Calculations on tetragonal HfMn₂H₂ [I4̄, #82] with r2SCAN yield a theoretical band gap of 0.0 eV.